DFT results

1. Mg4TeSe2S in P-4m2: r2SCAN+rVV10 calculated density 3.22 g/cm3, formation energy with respect to competing phases 48 meV/atom, cohesive energy 3.65 eV atom⁻¹
2. Tb3Au2In3 in P-62m, hexagonal, (11-21) face: r2SCAN r2SCAN molecular adsorption energy of CH4 -0.25 eV
3. Ti2Pd2Pt in Cmcm, orthorhombic, (001) face: r2SCAN+rVV10 work function φ 4.42 eV
4. BiInO4 in P2/c, monoclinic: HSE06+D3 calculated min. direct gap 1.44 eV, calculated fundamental gap including spin–orbit effects 1.48 eV, calculated density 8.49 g/cm3, formation energy with respect to competing phases 41 meV/atom
5. Zr16AlSi7 in I422, dilute Al solute: r2SCAN dopant heat of solution ΔH_sol -1.09 eV, dopant ΔH_sol at saturation 0.12 eV, ΔV per solute atom 4.5 Å3, dopant–vacancy binding energy -0.22 eV
6. Cu2CdSiTe2Se2 in C2, monoclinic, (100) face: r2SCAN ionisation energy 4.86 eV
7. CuTa3O8 in C2/m, (010) surface: r2SCAN+rVV10 (remark: a learned potential puts a cut that couldn't be used 0.22 J/m² lower) electron affinity (semilocal DFT) 5.27 eV, depth of the valence band maximum below the vacuum level in semilocal DFT 6.77 eV
8. NaInSe2 in R-3m, rhombohedral: the study of doping limits (r2SCAN, against HSE06's band edges) n-type doping limit below the conduction band minimum -0.09 eV, VBM-referenced Fermi energy at the hole-doping limit 0.33 eV, max(n-type doping limit below CBM, p-type doping limit above VBM) 0.33 eV
9. L12 La3In: r2SCAN+rVV10 elongation of the crystal's equilibrium form 1, flatness of the Wulff construction 1, proportion of the equilibrium particle surface occupied by the dominant facet type 55 %, weighted surface energy γ̄ (Wulff shape) 0.952 J/m², nanoparticle formation energy (size 5 nm) -0.148 eV atom⁻¹, sphericity of the Wulff shape 0.93
10. Zn3BeO4 in I-42m, tetragonal: derived from HSE06, and from the study of doping limits (r2SCAN, against HSE06's band edges) width of the Fermi-level window between the doping limits 3.91 eV
11. SrTe3O8 in P42/m, tetragonal: r2SCAN heat of formation -1.53 eV atom⁻¹
12. SrNi4Sn2 in I4/mcm, tetragonal, (101) face, without spin polarization: PBEsol surface formation energy 1.31 J/m²
13. Sc3MgC in Pm-3m: r2SCAN volume per atom 19.6 Å³/atom
14. Bi2Mo3O12 in P21/c, monoclinic, (010) face: r2SCAN ionisation energy 7.84 eV
15. Mg4RhAg3 in P4/mmm: r2SCAN+rVV10 calculated density 6.43 g/cm3, formation energy with respect to competing phases 1 meV/atom, cohesive energy 3.10 eV atom⁻¹, DOS at the Fermi level 0.27 per eV per atom
16. FeSi2 in Fm-3m: r2SCAN calculated density 4.80 g/cm3, formation energy with respect to competing phases 205 meV/atom, cohesive energy 4.75 eV atom⁻¹, DOS at the Fermi level 0.76 per eV per atom [measured: FeSi2 (Cmce): density = 4.74 g/cm³]
17. Li3Pb in Fm-3m, cubic: r2SCAN+rVV10 heat of formation -0.38 eV atom⁻¹
18. Zr3Sb in I-4, tetragonal: r2SCAN calculated density 7.08 g/cm3, formation energy with respect to competing phases -18 meV/atom, cohesive energy 5.48 eV atom⁻¹, DOS at the Fermi level 0.60 per eV per atom
19. Mg2Ru3O8 in C2/m, monoclinic: r2SCAN total magnetic moment per atom 0.00 μB/atom
20. CdZnSi2As4 in I-4, tetragonal: r2SCAN calculated density 4.89 g/cm3, formation energy with respect to competing phases 11 meV/atom, cohesive energy 3.14 eV atom⁻¹
21. Pb3CrO6 in Cmc21, orthorhombic: r2SCAN G 9 GPa, E 26 GPa
22. Sc6VO12 in R-3, rhombohedral: r2SCAN largest local moment 0.11 μB, net magnetization 0.06 T, abs(P(EF)) 91 %, ferromagnetic stabilization energy relative to the lowest competing magnetic order 28 meV per magnetic atom
23. Co3Ir2 in C2/m, monoclinic: r2SCAN volume per atom 12.5 Å³/atom
24. Fe2GeSi in P4/mmm, interstitial Ne: r2SCAN (remark: with one Fe atom pushed out of its site) effective volume of one added neon atom 67.8 Å3